Simulation summary

ordered Ga0.125Al0.875N in Cm, #8, Sc atom occupying an Al lattice site (ScAl), atomically ordered alloy, substitution at the 2a Wyckoff site, 4 neighbouring N atoms, average site–N distance 1.90 Å by DD-RSH-CAM → distance from the Sc atom to its nearest neighbour, N (charge +1) 2.01 Å, displacement of the Sc atom from the lattice site (charge +1) 0.09 Å, distance from the Sc atom to its nearest neighbour, N (charge 0) 2.03 Å, displacement of the Sc atom from the lattice site (charge 0) 0.05 Å